Calculated properties

WTaSi4(110) surface (P4/mmm, tetragonal), 6.8 Å film / DFT-PBEsol / density of states within about 0.2 eV of the Fermi level: 0.712 states/eV per atom
Ga2In2P3As (R3m, rhombohedral), neutral Ga-on-In antisite defect (site 2 of 4), 48-atom cell / DFT-HSE06 / theoretical widest gap near the Fermi level: 0.970 eV / theoretical gap between filled and empty levels: 0.970 eV